Within r²SCAN+rVV10, the band of the antisymmetric N-H stretch of weakly hydrogen-bonded NH2 bonded to N (one mode per cell) at the reacting site after the step O-MoCl4* + N2H4 → O-MoCl3(NHNH2)* + HCl (earlier: MoCl5 binds at O-H and loses Cl as HCl) on alpha-cristobalite SiO2 (101) surface carrying 4.9 × 10¹⁴ single silanols/cm² (cell area 1.6 nm²) (remark: such values missed their lab check in r2SCAN+rVV10; the product may have lower forms; rough for a hydrogen-bonded group) is found to have a band position with Morse anharmonic correction of 3427 cm-1.

Within PBEsol ΔSCF on r²SCAN+rVV10 geometries, an N atom (in C8H24N4Ta; bonded to 2 C and Ta; one of 3 alike) of the adsorbed product of the step O-H* + Ta(NMe2)5 → O-Ta(NMe2)4* + HNMe2 on hydroxylated (-111) surface of monoclinic HfO2 with 2.3 terminal and 2.3 bridging OH groups per nm² (surface concentration Γ = 0.76 nm⁻²) (remark: not checked against measurements; the product may have lower forms) is found to have a N 1s core-level shift referenced to N with 2 C neighbours and one Ta neighbour in Ta(NMe2)5 vapour, averaged over 5 such atoms of 0.09 eV.

Within r²SCAN-D4/SMD//B3LYP-D4, Si–O bond cleavage in Si(OSiH3)3-OSiH3 (SiO2 cluster model) by two HF molecules in aqueous solution (associative route in 1 M pre-associated etchant with 3 extra explicit solvent waters) (remark: this method missed its lab check; the change with temperature is unreliable) is found to have a log10 of the pseudo-first-order Eyring rate constant per bond in s⁻¹ at 80 °C and 1 mol/L preassociated etchant of 1.8.

Within r²SCAN+rVV10, an N atom (bonded to 2 C, and to Al of the surface) of intact adsorbed pyridine on hydroxylated α-Al2O3(0001), with 5.1 terminal OH and 5.1 bridging OH per nm² (coverage 0.73 per nm²) (remark: a bond of the surface opens) is found to have a shortest N–C bond length of 1.34 Å, a longest N–C bond of 1.35 Å, a N–Al(surf) bond length of 2.01 Å and a z − z(top heavy atom of the adsorbate-free surface) of 0.1 Å.

Within r²SCAN+rVV10, HBr on bare beta-Si3N4(10-10) (molecular adsorption, coverage 0.76 nm⁻²) (remark: not checked against measurements; at best metastable, as a reacted form is lower in r2SCAN+rVV10) is found to have an E_slab+ads − E_slab − E_ads,free of -0.70 eV.

the transition state of the gas-phase ligand exchange PtH(CH3)(cod) + SiH4 → PtH2(cod) + SiH3CH3 (singlet path, step 1 of 2; cod: 1,5-cyclooctadiene) was studied in ωB97X-D3(BJ), where its magnitude of the imaginary vibrational frequency equals 94 cm-1, its d(Pt–Si) of the additional bond between the reactants equals 2.75 Å, its order of the additional platinum-silicon bond between the two reacting species from Mayer analysis equals 0.29 and its sum of Hirshfeld charges on the atoms of the first reactant equals 0.05 e.

Within HSE06, a complex of Sr substituting for Zr and F substituting for O in monoclinic ZrO2 (charge 0, spin 1/2, on the O site with 3 Zr at a mean 2.09 Å, about C1 symmetry, nucleus: O with 1 O at 2.09 Å and 4 Zr at 2.21 to 2.44 Å, 2.09 Å from the atom with the most spin) (remark: this charge is never the stable one) is found to have a principal component of A(¹⁷O) with the smallest absolute value of -10.9 MHz, an intermediate-magnitude principal value of the ¹⁷O hyperfine tensor of -12.0 MHz, a ¹⁷O principal hyperfine coupling constant (largest in magnitude) of -213 MHz and a core spin-polarisation contribution to A_iso(¹⁷O) of 57.8 MHz.

As on Ge's site next to F on O's site in rutile GeO2 in P42/mnm (charge +1, spin 1/2, about Cs symmetry, nucleus: O with 3 Ge at 1.87 to 1.91 Å, 4.33 Å from the atom with the most spin, mean of 2 alike) was studied in DD-PBE0 on HSE06 geometries (remark: this charge is never the stable one), where its isotropic part of the ¹⁷O hyperfine tensor equals -14.2 MHz, its ¹⁷O dipolar hyperfine coupling T (A∥ = a_iso + 2T) equals -1.77 MHz, its ¹⁷O CQ equals 8.07 MHz and its Voronoi spin population of the atom equals 0.011 electrons.